DFT results

At the Boltzmann equation in r2SCAN level, Mg4Nb2O9 [#165] shows a share of the lattice thermal conductivity that is tunnelling between modes at 300 K by the Boltzmann equation in r2SCAN of 8.29 %, a ratio of the best direction's lattice thermal conductivity to the worst's at 300 K by the Boltzmann equation in r2SCAN of 1.05, a lattice thermal conductivity in its worst direction at 300 K by the Boltzmann equation in r2SCAN of 7.41 W/(m K), a mean width of the phonons, as a share of their frequency, at 300 K by the Boltzmann equation in r2SCAN of 1.77 % and a mean lattice thermal conductivity in r2SCAN at 300 K of 7.5 W/(m K).